Simulation summary

According to r²SCAN+U+rVV10, FeZrCl6 (C2/c) has a density of 2.98 g/cm³ and an energy above competing phases of -4 meV/atom.
At the r²SCAN+U+rVV10 level, WCl4 (Fdd2) shows a density of 4.51 g/cm³ and an energy above competing phases of 45 meV/atom. In experiments on WCl4 (C2/m), the density is 4.624 g/cm³.
According to DFT (r2SCAN), RbNa2Mn3P3 (#129) has a density of 3.44 g/cm³, an energy above competing phases of 3 meV/atom and a cohesive energy of 3.21 eV/atom.
At the DFT (PBE) level, CsCu2NbS4 (Ama2) shows a density of 3.75 g/cm³, an energy above competing phases of -93 meV/atom and a cohesive energy of 4.28 eV/atom.
At the DFT (r2SCAN) level, thiospinel ZnCo2S4 shows a density of 4.70 g/cm³, an energy above competing phases of 6 meV/atom and a cohesive energy of 3.87 eV/atom.
At the DFT (r2SCAN) level, CoTcO4 (I41md) shows a density of 6.28 g/cm³, a cohesive energy of 5.17 eV/atom and a states at Fermi level of 0.202 per eV per atom.
According to r²SCAN+rVV10, La2Cu2O5 (#15) has a density of 7.11 g/cm³ and a cohesive energy of 5.85 eV/atom.
At the r²SCAN+rVV10 level, TaI3Br2 (P-1) shows a density of 5.53 g/cm³ and an energy above competing phases of 8 meV/atom.
At the r²SCAN+rVV10 level, CuNbN2 (#12) shows a density of 6.23 g/cm³ and a cohesive energy of 5.74 eV/atom.
At the r²SCAN+rVV10 level, Cs2BaSrBi2 (#11) shows a density of 5.31 g/cm³, an energy above competing phases of 4 meV/atom and a cohesive energy of 2.72 eV/atom.
According to DFT (r2SCAN), UCo4B4 (#137) (no spin) has a density of 10.04 g/cm³, a cohesive energy of 5.76 eV/atom and a states at Fermi level of 0.807 per eV per atom. Experiment gives UCo4B4 (CeCo4B4 type, P42/nmc) a density of 9.39 g/cm³ (X-ray diffraction).
At the DFT (r2SCAN) level, CsTe2O6 (R-3m) shows a density of 5.66 g/cm³, an energy above competing phases of -98 meV/atom and a cohesive energy of 3.76 eV/atom.
At the DFT (r2SCAN) level, α-LaB3O6 shows a density of 4.20 g/cm³ and a cohesive energy of 6.93 eV/atom. When LaB3O6 (C2/c) is measured, the density is 4.18 g/cm³ (monoclinic, single crystal).
At the DFT (r2SCAN) level, LiCuO2 (P3m1) shows a density of 4.86 g/cm³, an energy above competing phases of 40 meV/atom, a cohesive energy of 4.03 eV/atom and a states at Fermi level of 0.12 per eV per atom.
According to DFT (LDA), InBi (#129) has a density of 9.44 g/cm³ and a states at Fermi level of 0.20 per eV per atom.
According to DFT (r2SCAN), RuP3 (P-1) has a density of 5.26 g/cm³, an energy above competing phases of -16 meV/atom and a cohesive energy of 4.72 eV/atom.
At the DFT (r2SCAN) level, SrLaMn2O6 (Fm-3m) shows a density of 6.30 g/cm³, an energy above competing phases of 5 meV/atom, a cohesive energy of 5.76 eV/atom and a states at Fermi level of 0.10 per eV per atom. As measured, La0.5Sr0.5MnO3 (alloy, rhombohedral perovskite, R-3c) has a density of 6.24 g/cm³ (powder XRD Rietveld).
At the DFT (r2SCAN) level, Ce3Y4O12 (R3) shows a density of 5.87 g/cm³, an energy above competing phases of 24 meV/atom and a cohesive energy of 7.06 eV/atom.
According to r²SCAN+rVV10, TlScS2 (P63/mmc) has a density of 5.71 g/cm³, an energy above competing phases of -30 meV/atom and a cohesive energy of 4.79 eV/atom.
At the r²SCAN+rVV10 level, BaGaGe (P-6m2) shows a density of 5.68 g/cm³, an energy above competing phases of 8 meV/atom, a cohesive energy of 3.76 eV/atom and a states at Fermi level of 0.41 per eV per atom.
According to DFT (PBE), Ac3Pd4Bi (#174) has a density of 10.15 g/cm³, an energy above competing phases of 77 meV/atom, a cohesive energy of 4.34 eV/atom and a states at Fermi level of 0.54 per eV per atom.
According to DFT (r2SCAN), KMn2N2 (I4/mmm) has a density of 3.88 g/cm³, an energy above competing phases of 32 meV/atom, a cohesive energy of 3.81 eV/atom and a states at Fermi level of 0.82 per eV per atom.
At the DFT (PBE) level, As5O6F3 (#146) shows a density of 2.29 g/cm³, an energy above competing phases of 23 meV/atom and a cohesive energy of 4.10 eV/atom.
At the r²SCAN+rVV10 level, CsRbO (#62) shows a density of 5.15 g/cm³, an energy above competing phases of 16 meV/atom and a cohesive energy of 2.63 eV/atom.